{"compound": "NbCsNa2O4", "space_group": "I-42m, no. 121", "method": "DFT (PBEsol)", "minimum optical phonon frequency ω_min at the Γ point (imaginary modes negative) [1/cm]": 92.24, "average ε_∞": 3.021, "mean long-wavelength refractive index": 1.738, "optical anisotropy Δn (n_e − n_o)": 0.015}